| Compound | Space group | Case | Functional | Remark | Result |
|---|---|---|---|---|---|
| Y2AlSc4N7 | C2/m | - | revPBE | doubtful: it includes the strain energy of another functional's geometry | energy of mixing from Y3Sc4N7 and Al3Sc4N7 in the C2/m structure 55.99 meV/atom |
| YNiSi3 | Cmmm | (100) surface, 7.8 Å film | PBEsol | - | density of states within about 0.2 eV of the Fermi level 0.462 states/eV per atom |
| ZnSiAs<sub>2</sub> | I2<sub>1</sub>2<sub>1</sub>2<sub>1</sub>, No. 24 | neutral zinc on the silicon site, under -1% of biaxial strain in the (100) plane (on the ordered crystal's own axes), 32-atom cell, from the pure elements | PBEsol | - | defect formation energy 1.00 eV |
| NbS<sub>2</sub>Cl<sub>2</sub> | C2/m, No. 12 | neutral interstitial lithium atom, 30-atom cell, from the pure elements | PBE | doubtful: it includes the strain energy of another functional's geometry | defect formation energy -0.85 eV |
| Zn<sub>3</sub>SnMg<sub>2</sub>S<sub>3</sub>Se<sub>3</sub> | P31m, No. 157 | - | r2SCAN | doubtful: it includes the strain energy of another functional's geometry | energy of formation -0.91 eV/atom |
| AuSrSi<sub>3</sub> | I4mm, No. 107 | (100) face, 4.5 Å film | PBE | doubtful | density of states within about 0.2 eV of the Fermi level 0.503 states/eV per atom |
| IrRuO<sub>4</sub> | P-42<sub>1</sub>m, No. 113 | - | PBEsol | - | energy of formation -1.04 eV/atom |
| TiVCo2Si2 | Pmn21 | - | r2SCAN | - | density of states within about 0.4 eV of the Fermi level 0.729 states/eV per atom |
| CrLi<sub>2</sub>O<sub>3</sub> | C2/c, No. 15 | - | PBE | - | net moment 0.33 μB/atom |
| C49 HfSi<sub>2</sub> | Cmcm, No. 63 | (001) face, 9.1 Å film | r2SCAN | doubtful: it includes the strain energy of another functional's geometry | surface energy 1.57 J/m2 |
| InCuAg<sub>2</sub> | I-4m2, No. 119 | (100) face, 6.1 Å film | PBEsol | - | mean distance to the nearest neighbour 2.762 Å; distance between the film's outermost nuclei 4.385 Å; shortest distance between two atoms 2.699 Å |
| r-BN | R3m | sheet, 2 layers | HSE06@PBE | doubtful | ionization energy 6.55 eV |